Computed values

compound  symmetry  method  shear modulus G [GPa]  elastic modulus (E) [GPa]  experimental value
ε-NiIn  P6/mmm  DFT (r2SCAN)  59  152  -
Hf2CdCaO6  Pmc2_1  DFT (r2SCAN)  89  229  -
Be2OsRe3Zr3  P4_322  DFT (r2SCAN)  75  201  -
Cd3GeO5  P4/nmm  DFT (r2SCAN)  39  107  -
ordered CaGe0.75Si0.25  Pmm2  DFT (r2SCAN)  39  94  -
AlCo4Fe5  P4/mmm  DFT (r2SCAN)  98  250  -
Al3Zr  P4/mmm  DFT (r2SCAN)  90  212  Al3Zr (phase not stated): Young's modulus 196 GPa (phase of the measured sample not explicitly stated)
Sc5Zr4N10  C2/m  DFT (r2SCAN)  151  367  -
Cu2Ti4O  Fd-3m  DFT (r2SCAN)  88  224  -
Ti3MnN4  I4/mmm  DFT (r2SCAN)  178  435  -
Ti2ReCo2Be  P4/mmm  DFT-PBEsol  76  204  -
Ti19Si8  Cmmm  DFT (r2SCAN)  92  226  -
Mn3Ta3N  I4_1md  DFT (r2SCAN)  137  323  -
LuGa3  Pm-3m  DFT (r2SCAN)  40  103  -
CaTi3N4  R-3m  DFT (r2SCAN)  172  416  -
Nb2YK2CsO8  P-3  DFT (r2SCAN)  28  69  -
Ga3Ti6N2  P6_3/mcm  DFT (r2SCAN)  51  136  -
wurtzite ZnO  P63mc  DFT (r2SCAN)  42  115  shear modulus 45 GPa (wurtzite), Young's modulus 123.5 GPa (ceramic, pore-free)
Ti4Mn3Fe5  P-6m2  DFT (r2SCAN)  82  200  -
Ta2CuNaO6  P4_2/nmc  DFT (r2SCAN)  100  255  -
BeGa2SnP4  I-4  DFT (r2SCAN)  56  137  -
TiAl5O9  P-1  DFT (r2SCAN)  149  374  -
ZnBe2CuNi3  I4mm  DFT (r2SCAN)  90  232  -
BaC6  P6_3/mmc  DFT (r2SCAN)  95  234  -